Computed values

- nickel monosilicide in #62, randomly placed Sb atoms on Si sites, 24% of Si sites, equivalent to 12.0 per 100 total lattice sites, no thermal vibrations, isotropic average: PBEsol + Kubo-Greenwood (remark: a cell changed shape, which a film might not allow) residual resistivity 50.7 μΩ cm, residual resistivity per defect concentration 4.2 μΩ cm per % of sites
- OsAl in #221, randomly placed Os atoms on Al sites, defects on 6.1 out of 100 sites in the crystal or 12% of aluminum positions, ferromagnetic start, no atomic motion, orientational average, majority and minority spins conducting in parallel: PBEsol + Kubo-Greenwood (remark: spin mixing could raise it; spin-orbit coupling, which is left out, would probably raise it; some moments ended antiparallel, which may not be the lowest order; relaxed without spin) residual resistivity 49.3 μΩ cm, residual resistivity per defect concentration 8.0 μΩ cm per % of sites
- tungsten in #229, randomly placed Zr atoms on W sites, mean over directions with stationary atoms, 3.0 defects for every 100 sites of the host lattice: PBEsol + Kubo-Greenwood (remark: the extrapolation to zero broadening is over 20% unsure; spin-orbit coupling, which is left out, would probably raise it) residual resistivity 3.7 μΩ cm, residual resistivity per defect concentration 1.2 μΩ cm per % of sites
- scandium trialuminide in #221, randomly placed Re atoms on Al sites, 16% of Al sites, equivalent to 12.0 per 100 total lattice sites, no thermal vibrations, isotropic average: LDA + Kubo-Greenwood on PBEsol geometries residual resistivity 157 μΩ cm, residual resistivity per defect concentration 13 μΩ cm per % of sites
- aluminum in #225, randomly placed In atoms on Al sites, mean over directions with stationary atoms, 25.0 defects for every 100 sites of the host lattice: PBEsol + Kubo-Greenwood (remark: a cell changed shape, which a film might not allow) residual resistivity 5.3 μΩ cm, residual resistivity per defect concentration 0.21 μΩ cm per % of sites
- cobalt disilicide in #225, randomly placed interstitial C atoms, 5.8 per 100 host sites, initial site from a DFT search, static lattice, directionally averaged: LDA + Kubo-Greenwood on PBEsol geometries (remark: not checked against measurements; the interstitials may not be on their most stable site; another site could change it twofold or more) residual resistivity 56.8 μΩ cm, residual resistivity per defect concentration 9.8 μΩ cm per % of sites
- copper dialuminide in #140, randomly placed P atoms on Al sites, 18% of Al sites, equivalent to 11.9 per 100 total lattice sites, no thermal vibrations, isotropic average: PBEsol + Kubo-Greenwood (remark: many defects may have changed form on relaxing; not fully relaxed) residual resistivity 61.1 μΩ cm, residual resistivity per defect concentration 5.1 μΩ cm per % of sites
- nickel disilicide in #225, randomly placed Al atoms on Si sites, 18% of Si sites, equivalent to 12.1 per 100 total lattice sites, no thermal vibrations, isotropic average: LDA + Kubo-Greenwood on PBEsol geometries (remark: over 15% unsure, as the sampled cells differ; the extrapolation to zero broadening is over 20% unsure; functionals differ widely on it) residual resistivity 11.4 μΩ cm, residual resistivity per defect concentration 0.94 μΩ cm per % of sites
- copper in #225, randomly placed S atoms on Cu sites, mean over directions with stationary atoms, 2.9 defects for every 100 sites of the host lattice: r²SCAN + Kubo-Greenwood on PBEsol geometries residual resistivity 22.2 μΩ cm, residual resistivity per defect concentration 7.7 μΩ cm per % of sites
- trinickel aluminide in #221, randomly placed interstitial O atoms, 12.0 defects per 100 lattice sites, initialized ferromagnetically, no phonons, orientationally averaged, Mott two-current model without spin mixing: PBEsol + Kubo-Greenwood (remark: not checked against measurements; spin mixing could raise it; any ferromagnetism of this host is weak, and may not be real) residual resistivity 145 μΩ cm, residual resistivity per defect concentration 12 μΩ cm per % of sites
- zirconium trialuminide in #139, randomly placed interstitial F atoms, D0_23 structure, 5.8 defects per 100 lattice sites, static lattice, orientationally averaged: PBEsol + Kubo-Greenwood (remark: not checked against measurements) residual resistivity 93.2 μΩ cm, residual resistivity per defect concentration 16 μΩ cm per % of sites
- titanium disilicide in #70, randomly placed Ru atoms on Ti sites, 19% of Ti sites, equivalent to 6.2 per 100 total lattice sites, no thermal vibrations, isotropic average: r²SCAN + Kubo-Greenwood on PBEsol geometries residual resistivity 198 μΩ cm, residual resistivity per defect concentration 32 μΩ cm per % of sites
- ruthenium in #194, randomly placed Sn atoms on Ru sites, mean over directions with stationary atoms, 6.2 defects for every 100 sites of the host lattice: LDA + Kubo-Greenwood on PBEsol geometries residual resistivity 52.7 μΩ cm, residual resistivity per defect concentration 8.4 μΩ cm per % of sites
- zirconium nitride in #225, randomly placed Ta atoms on Zr sites, 6% of Zr sites, equivalent to 2.9 per 100 total lattice sites, no thermal vibrations, isotropic average: PBEsol + Kubo-Greenwood (remark: spin-orbit coupling, which is left out, could raise it) residual resistivity 2.5 μΩ cm, residual resistivity per defect concentration 0.87 μΩ cm per % of sites
- Ni5Al3 in Cmmm, randomly placed Al vacancies, 6.2 per 100 lattice sites, or 17% of the Al sites, begun with parallel moments, atoms at rest, averaged over directions, two spin channels in parallel: PBEsol + Kubo-Greenwood (remark: the extrapolation to zero broadening is over 20% unsure; spin mixing could raise it) residual resistivity 75.5 μΩ cm, residual resistivity per defect concentration 12 μΩ cm per % of sites
- tantalum in #229, randomly placed Sn atoms on Ta sites, mean over directions with stationary atoms, 6.0 defects for every 100 sites of the host lattice: LDA + Kubo-Greenwood on PBEsol geometries residual resistivity 39.6 μΩ cm, residual resistivity per defect concentration 6.6 μΩ cm per % of sites
- rhodium in #225, randomly placed Ti atoms on Rh sites, mean over directions with stationary atoms, 5.8 defects for every 100 sites of the host lattice: LDA + Kubo-Greenwood on PBEsol geometries residual resistivity 15.8 μΩ cm, residual resistivity per defect concentration 2.7 μΩ cm per % of sites
- V3Si in Pm-3n, randomly placed Si vacancies, 6.2 per 100 lattice sites, or 25% of the Si sites, begun with parallel moments, atoms at rest, averaged over directions, two spin channels in parallel: r²SCAN + Kubo-Greenwood on PBEsol geometries (remark: spin mixing could raise it; some moments ended antiparallel, which may not be the lowest order; many defects may have changed form on relaxing; this functional tends to overestimate metals' moments) residual resistivity 105 μΩ cm, residual resistivity per defect concentration 17 μΩ cm per % of sites
- calcium monosilicide in #63, randomly placed Ca atoms on Si sites, 12% of Si sites, equivalent to 6.2 per 100 total lattice sites, no thermal vibrations, isotropic average: PBEsol + Kubo-Greenwood (remark: the host has few or slow carriers, so it may be off severalfold; many defects may have changed form on relaxing) residual resistivity 241 μΩ cm, residual resistivity per defect concentration 39 μΩ cm per % of sites
- molybdenum in #229, randomly placed Br atoms on Mo sites, mean over directions with stationary atoms, 3.0 defects for every 100 sites of the host lattice: PBEsol + Kubo-Greenwood residual resistivity 27.7 μΩ cm, residual resistivity per defect concentration 9.2 μΩ cm per % of sites